Computed values

Task: estimate the PBEsol result for WNi in R-3m, rhombohedral.
Answer: volume 13 Å³/atom

Q: What does PET-OMAD-S (machine-learned potential) give for Cd2Bi2S4IBr in Cm?
A: The volume is 25 Å³/atom.

Q: What does PBEsol give for Ta3SnS6 in P63/mcm, hexagonal ((11-20) in-plane biaxial strain of -2.4%)?
A: The volume is 20 Å³/atom.

Q: What does rev-vdW-DF2 give for Ge2SiC in P-6m2, hexagonal (pressurized to 1 GPa)?
A: The volume is 20 Å³/atom.